DFT results

crystal & case & functional & remark & Bader charge on the kicked Si atom before the kick [e] & avg. Bader charge (bonded Si neighbors, pre-kick) [e] \\
\hline
initially clean asymmetric-dimer Si(100)-p(2×2) with HBr added to a coverage of 5.1 × 10¹⁴ cm⁻² & recoil ejection of SiH2 from the surface, outward momentum normal to the surface imparted to the entire SiH$_{2}$ moiety, attached via 2 Si–Si bonds with its Si lying 2.05 Å beneath the topmost atom, 1.18 nm² simulation cell, 0 K & DFT (r2SCAN) & Bader's method divides the host's own bonds unreliably & 1.37 & -0.07 \\